PBEsol run on uncharged 180° DW, SnS-type monolayer PbGeS2, top Ge+S, bottom Pb+S, started on a row with a lower metal, two walls per 10 cells (remark: not checked against measurements; the wall may be at a saddle, and functionals differ widely) finished: DW energy EDW (negative if the striped state is preferred) = 42.03 meV/Å, wall width from the steepest gradient between rows = 4.0 Å, max. polar off-centering between DWs divided by the monodomain value = 1.01